Simulation summary

At the r2SCAN meta-GGA level, the recoil ejection of SiF from the surface of F-Si(100)(2×1) with one Si-F bond on each dimer atom (whole SiF group kicked along the outward surface normal, 3 Si–Si bonds to the surface, group's Si atom 1.51 Å below the topmost atom, 1.18 nm² cell, 0 K) (remark: Bader's method divides the host's own bonds unreliably) shows a Bader charge on the kicked Si atom before the kick of 0.82 e and a mean Bader charge ⟨q_Si⟩ of its bonding partners before the recoil of 0.26 e.
According to r2SCAN meta-GGA, the recoil ejection of Si from the surface of clean (100) surface of Si0.5Ge0.5 with a p(2×2) arrangement of buckled dimers (kick 50° from the outward normal at a random open azimuth to the Si atom, which has 3 Si-Ge bonds to the surface and lies 0.88 Å below the highest atom, 1.22 nm² cell at 0 K) (remark: Bader's method divides the host's own bonds unreliably) has a Bader charge on the kicked Si atom before the kick of 0.23 e and a mean Bader charge ⟨q_Ge⟩ of its bonding partners before the recoil of -0.16 e.